Computed values

Q: What does transition-state theory on rev-vdW-DF2//r²SCAN+rVV10 give for the reaction Si2H6(g) → SiH3* + SiH3* (dissociative adsorption) at two neighbouring top atoms (bare Si and bare Si) on otherwise hydrogen-covered silicon (111) surface (1.15 nm² cell) (remark: r2SCAN+rVV10 missed its lab check on barriers)?
A: The log10 of the rate constant of crossing the barrier in s⁻¹ (from the adsorbed state, 800 °C) is 9.4 and the log10 of the rate constant of crossing the barrier in s⁻¹ (from the adsorbed state, 1000 °C) is 9.8.

Task: estimate the transition-state theory on rev-vdW-DF2//r²SCAN+rVV10 result for the etch step (*O)3Si(CH3) + HF(g) + NH3(g) → (*O)2SiF(CH3) + *OH + NH3(g) (HF breaking the Si-O back bond, with NH3 as the proton's relay) on non-crystalline SiO2 carrying 4.1 Si-CH3 moieties per nm² (at the Si that starts bonded to O at 1.62, O at 1.64, O at 1.67 and C at 1.85 Å, whose 1.62 Å bond breaks, 1.45 nm² cell) (remark: r2SCAN+rVV10 missed its lab check on barriers; may include the release of crowding strain; one patch of a glass that a learned potential made; one site of one small amorphous model; the products lie above the transition state).
Answer: log10 of the rate constant of crossing the barrier in s⁻¹ (from the adsorbed state, 25 °C) 0.9, log10 of the rate constant of crossing the barrier in s⁻¹ (from the adsorbed state, 250 °C) 5.4 and log10 of the rate constant of crossing the barrier in s⁻¹ (from the adsorbed state, 600 °C) 7.9